{"compound": "YRh2Sn", "space_group": "P4/mmm", "system": "neutral Y-on-Sn antisite, 32-atom cell, from the pure elements", "method": "HSE06 hybrid DFT", "remark": "doubtful: it includes the strain energy of another functional's geometry", "formation enthalpy [eV]": -0.4}
{"compound": "Zn2Ni3Mn", "space_group": "P4/mmm", "method": "DFT (PBEsol)", "mean density of states in a window of roughly ±0.4 eV centred on EF [states/eV per atom]": 0.558, "spin polarisation near the Fermi level [%]": -1.88, "max. atomic spin moment ms [Bohr magnetons]": 3.274}
{"compound": "TiTa", "space_group": "P4/mmm", "method": "r2SCAN meta-GGA", "cell volume per atom [A^3/atom]": 18}
{"compound": "V3HfC4", "space_group": "R-3m", "system": "neutral Hf antisite on the vanadium site (site 2 of 2), 32-atom host supercell, chemical potentials taken from the elemental phases", "method": "MS-PBEl", "remark": "doubtful: it includes the strain energy of another functional's geometry", "formation enthalpy [eV]": -0.5}
{"compound": "AgPdZr", "space_group": "P6_3/mmc", "system": "neutral Ag antisite on the Pd site, cell size N_atoms = 36", "method": "HSE06 hybrid DFT", "mean density of states in a window of roughly ±0.4 eV centred on EF [states/eV per atom]": 0.593}
{"compound": "Al5InSb6", "space_group": "P3m1", "system": "neutral Sb monovacancy (site 4 of 6), 48-atom host supercell, chemical potentials taken from the elemental phases", "method": "r2SCAN+rVV10", "formation enthalpy [eV]": 3.7}
{"compound": "Mg9LaY2", "space_group": "C2/m", "method": "optB88-vdW", "mean density of states in a window of roughly ±0.4 eV centred on EF [states/eV per atom]": 0.846}
{"compound": "AlAuTi(11-20) surface", "space_group": "P6_3/mmc", "system": "thickness t = 4.4 Å", "method": "r2SCAN+D3(BJ)+SOC", "work function [eV]": 4.7}
{"compound": "Rb3Tl3Cl2Br4", "space_group": "Cm", "method": "DD-PBE0", "computed Eg [eV]": 5.1}
{"compound": "SbAs3Se6", "space_group": "Pmc2_1", "method": "DFT-LDA", "remark": "doubtful: it includes the strain energy of another functional's geometry", "ΔHf [eV atom⁻¹]": -0.1}
{"compound": "Sn4AgAuNiCo", "space_group": "Cm", "method": "r2SCAN meta-GGA", "mean density of states in a window of roughly ±0.4 eV centred on EF [states/eV per atom]": 0.517, "G_Hill [GPa]": 40.30, "isotropic Young's modulus in the Voigt–Reuss–Hill (VRH) scheme [GPa]": 106.9, "mixing enthalpy with respect to C2/m Ni2AuAgSn4 and C2/m Co2AuAgSn4 [meV atom⁻¹]": 1.132, "Poisson's ratio (Hill)": 0.327, "polycrystalline longitudinal sound velocity [km s⁻¹]": 4.049}
{"compound": "Sn3Ru2Ti3(10-10) surface", "space_group": "P-62m", "system": "thickness t = 6.3 Å", "method": "r2SCAN meta-GGA", "mean density of states in a window of roughly ±0.2 eV centred on EF [states/eV per atom]": 0.826}
{"compound": "Al3InN4", "space_group": "Amm2", "system": "neutral N monovacancy (next to 3 Al and 1 In), 32-atom host supercell, chemical potentials taken from the elemental phases", "method": "r2SCAN meta-GGA", "formation enthalpy [eV]": 4.3}
{"compound": "SnInZn2Ba(100) surface", "space_group": "P4/nmm", "system": "thickness t = 9.3 Å", "method": "DFT (PBEsol)", "remark": "doubtful", "mean density of states in a window of roughly ±0.2 eV centred on EF [states/eV per atom]": 0.408}
{"compound": "Zn6Ti(0001) surface", "space_group": "R-3m", "system": "thickness t = 6.9 Å", "method": "r2SCAN meta-GGA", "work function [eV]": 4.0}
{"compound": "TaTiMg", "space_group": "P4/nmm", "system": "substitutional Mo on the Ta site, 1 out of 8", "method": "r2SCAN meta-GGA", "lattice constant a [Å]": 3.274, "unit-cell parameter c [Å]": 10.69, "mean dopant–neighbour distance over the 14 closest atoms [Å]": 2.982, "volumetric strain based on volume per atom [%]": -0.632}